{"compound": "lanthanum aluminum tungsten oxide (La8Al2W14O51)", "space_group": "P-3", "method": "r²SCAN", "magnetization M [μB per atom]": 0.00}
{"compound": "CaGeN2", "space_group": "P212121", "method": "r²SCAN", "magnetization M [μB per atom]": 0.00}
{"compound": "AlWO4", "space_group": "C2/m", "method": "r2SCAN+U", "magnetization M [μB per atom]": 0.00}
{"compound": "intermetallic TiNbRu2", "space_group": "P4/mmm", "method": "PBEsol", "magnetization M [μB per atom]": 0.00}
{"compound": "B2AsP", "space_group": "P-4m2", "method": "HSE06", "magnetization M [μB per atom]": 0.00}
{"compound": "titanium vanadium nitride (Ti4VN5)", "space_group": "I4/m", "method": "r²SCAN", "magnetization M [μB per atom]": 0.00}
{"compound": "YB2C2", "space_group": "I4/mcm", "method": "r²SCAN", "magnetization M [μB per atom]": 0.00}
{"compound": "delafossite CuInO2", "space_group": "R-3m", "method": "r2SCAN+U", "magnetization M [μB per atom]": 0.00}
{"compound": "scandium magnesium iridium antimonide (Sc2MgIr2Sb2)", "space_group": "P-4m2", "method": "r²SCAN", "magnetization M [μB per atom]": 0.00}
{"compound": "ZrV(BO3)2", "space_group": "R-3", "method": "r²SCAN", "magnetization M [μB per atom]": 0.00}
{"compound": "Ta6Si2O11", "space_group": "P-3m1", "method": "r²SCAN", "magnetization M [μB per atom]": 0.00}
{"compound": "silver tungsten oxide (AgWO3)", "space_group": "Pm-3m", "method": "r²SCAN", "magnetization M [μB per atom]": 0.00}